First-principles data

r²SCAN molecular dynamics gives one impact of a neutral 15 eV Ar atom on fluorinated m-HfO2(-111) (18.3 F/nm²) (incident along the normal, aimed at a point 0.1 Å from the highest Hf atom, on a line that passes 0.54 Å from F 1.8 Å above the top and 0.10 Å from Hf at the top, slab at 0 K, depths below the host's highest atom, negative above it) (remark: the total energy wasn't well conserved; one trajectory, not a mean) a substrate kinetic energy Ek at 1.3 fs of 0.00 eV, a substrate kinetic energy Ek at 8.9 fs of 0.00 eV, a substrate kinetic energy Ek at 16.7 fs of 0.10 eV, a substrate kinetic energy Ek at 23.8 fs of 2.04 eV, a substrate kinetic energy Ek at 28 fs of 4.76 eV and a substrate kinetic energy Ek at 44.1 fs of 5.94 eV.
r²SCAN molecular dynamics predicts that one impact of a neutral 6.8 eV Xe atom on uncovered Pt(111) substrate (incident at 30° from the normal, on a line that passes 0.41 Å from Pt at the top and 0.81 Å from Pt 2.3 Å below the top, slab at 0 K, depths below the host's highest atom, negative above it) (remark: one trajectory, not a mean) has a substrate kinetic energy Ek at 1.3 fs of 0.00 eV, a substrate kinetic energy Ek at 24 fs of 0.00 eV, a substrate kinetic energy Ek at 44.4 fs of 0.00 eV, a substrate kinetic energy Ek at 65 fs of 0.00 eV, a substrate kinetic energy Ek at 86.5 fs of 0.08 eV and a substrate kinetic energy Ek at 101.9 fs of 1.32 eV.
r²SCAN molecular dynamics predicts that one impact of a neutral 8 eV He atom on uncovered W(100) substrate (normally incident, aimed 1.65 Å from one top-layer W atom and 1.80 Å from another, substrate temperature 0 K, depths relative to the highest substrate atom, negative above it) (remark: one trajectory, not a mean) has a substrate kinetic energy Ek at 22.4 fs of 0.21 eV, a substrate kinetic energy Ek at 28.7 fs of 0.53 eV, a substrate kinetic energy Ek at 33 fs of 0.57 eV, a substrate kinetic energy Ek at 36.7 fs of 0.55 eV, a substrate kinetic energy Ek at 43.8 fs of 0.45 eV and a substrate kinetic energy Ek at 47.3 fs of 0.39 eV.
r²SCAN molecular dynamics predicts that one impact of a neutral 25 eV Ar atom on initially clean buckled-dimer Si(100)-p(2×2) with 13.5 F atoms added per nm² (incident along the normal, on a line that passes 1.99 Å from F 0.9 Å above the top and 1.23 Å from F 0.2 Å below the top, slab at 0 K, depths below the host's highest atom, negative above it) (remark: one trajectory, not a mean) has a substrate kinetic energy Ek at 311.6 fs of 5.68 eV.